MnMoN2 (P63/mmc) / PBE / net magnetization: 0.58 Bohr magnetons per atom
BiAsFeAlO6 (R3, no. 146) / LDA+U / net magnetization: 0.50 Bohr magnetons per atom